Computed values

HSE06 run on tetragonal barium aluminum niobate in P4/mmm finished: theoretical minimum vertical band gap = 2.173 eV
SCAN run on CaAuCuSi2 in I-4m2 finished: DOS within ~0.2 eV of EF = 0.275 states/eV per atom
PBEsol run on RhPt2 in P-3m1 finished: formation energy per atom = 0.0 eV/atom
r2SCAN run on HgMg5S3Se3 in P3m1 finished: length of lattice vector a = 4.138 angstrom, lattice constant c = 20.23 angstrom, mass density = 3.627 g cm⁻³, nearest-neighbor distance averaged over all atoms = 2.509 angstrom
HSE06 run on trigonal MgH2CdO2Cl2 in P3m1 finished: mean atomic volume = 14 Å³ per atom
PET-OMAD-S (machine-learned potential) run on rhombohedral InGaAl3N5 in R3m, biaxially strained by +3% in the (0001) plane finished: Tr(κL)/3 at 300 K = 56.56 W/m-K, lattice thermal conductivity κ⊥ (normal to c) at 300 K = 72.60 W/m-K, orientation-averaged phonon thermal conductivity at 300 K for isotopically pure material = 57.67 W/m-K
HSE12s run on Ca2Pt3Zn in R-3m finished: theoretical band-gap energy = 0.0 eV
optB88-vdW run on hexagonal TiWS2Te2 in P-6m2 finished: largest local spin magnetic moment μ_spin = 0.170 μ_B
HSE06 run on Cs4Mg2Cd2As3P in Fmm2 finished: theoretical band-gap energy = 1.3 eV
PET-OMAD-S (machine-learned potential) run on orthorhombic Rb2NaKH4 in Cmmm finished: Hill-averaged shear modulus GH = 8.86 GPa, Young's modulus E in the Hill approximation = 21.85 GPa, Hill-averaged Poisson ratio = 0.233, vL (polycrystal) = 3.398 km/s, vt (polycrystal) = 2.006 km/s, Debye characteristic temperature from elastic data = 235.0 K
r2SCAN run on tetragonal Cd3Hg2S5 in I-4m2 finished: mean atomic volume = 26 Å³ per atom
PBEsol run on MgLuCu2 in Fm-3m finished: lowest optical phonon frequency at Γ (imaginary shown as negative) = 95.06 cm⁻¹
HSE06 run on CdZnTe2 in P3m1 finished: theoretical band-gap energy = 1.6 eV
SevenNet-0 (machine-learned potential) run on Ca2FeO3 in P-3m1 (remark: without LO-TO splitting) finished: maximum zone-center phonon frequency (no LO-TO splitting) = 439 cm⁻¹
r2SCAN run on monoclinic LiCd2InTeSe3 in Cm finished: harmonic average of the effective mass of holes over crystal directions = 0.387 m0, highest Γ-point phonon frequency of the simulation cell = 326.3 cm⁻¹, ΔH_mix relative to LiCd2InTe4 (I-42m) and LiCd2InSe4 (I-42m) = 7.480 meV/atom
BEEF-vdW run on orthorhombic Ca2Ni4B4ON in Cmmm finished: formation energy per atom = -0.8 eV/atom